Calculated properties

compound & system & functional & remark & binding energy E_b of the molybdenum 3d5/2 level with respect to the Fermi energy after calibration to one experimental line [eV] & ΔBE(Mo 3d5/2) vs. the substrate peak [eV] \\
\hline
Mo(110) with one threefold-site O atom per two top-layer Mo atoms (2×1 periodicity) & surface Mo atom (bonded to O and 10 Mo, and to O of the adsorbate; 1.1 Å below the adsorbate-free surface's top heavy atom; one of 3 alike) beside reacted RuO4 (split into O3Ru (on Mo) and O (on Mo)), coverage 0.89 × 10¹⁴ cm⁻² & PBEsol ΔSCF on r2SCAN+rVV10 geometries & its lab check passed, but had no case like this; other products may be lower & 228.18 & 0.28 \\